First-principles data

When tetragonal MgZn4Se5 [I-4m2] (under biaxial strain of -4.5% in the (001) plane) is calculated with r2SCAN+D4, the lowest optical phonon at the zone centre (negative if imaginary) is 44.05 cm⁻¹, the mean electronic relative permittivity is 5.934, the long-wavelength refractive index (mean over directions) is 2.436 and the birefringence (extraordinary less ordinary index) is 0.041.

We ran DFT (PBEsol) on orthorhombic BaSr2O3 [Immm] and found that its elastic Debye temperature is 378.9 K.